DFT results

Crystal & Symmetry & Case & experiment & Functional & Remark & Result \\
\hline
rock-salt NbC & Fm-3m & at 3 GPa & NbC (Fm-3m) at ambient pressure: zone-centre TO phonon 17 THz (zone-centre optical mode, TO and LO not distinguished) & PET-MAD-S 1.6 (machine-learned potential) & without LO-TO splitting & top optical phonon 421 cm-1 \\
Cd5HgS6 & Cm & - & - & PBE0@PBE & - & calculated band gap 2.4 eV \\